compound & symmetry & method & result \\
\hline
GdNiP & P63/mmc & DFT-r2SCAN & centre of gravity of the occupied P 3p states with respect to the Fermi energy -3.81 eV \\
TaV$_{2}$W$_{2}$Si$_{10}$ & #139 & DFT-r2SCAN & electric field gradient V$_{zz}$ at Ta 1.89 ×10²¹ V/m²; quadrupole asymmetry parameter for tantalum 0.00; magnitude of the Ta quadrupole coupling constant 145 MHz; highest zero-field quadrupole resonance frequency of the Ta nuclei 31.1 MHz; electric field gradient V$_{zz}$ at V -3.10 ×10²¹ V/m²; quadrupole asymmetry parameter for vanadium 0.00 \\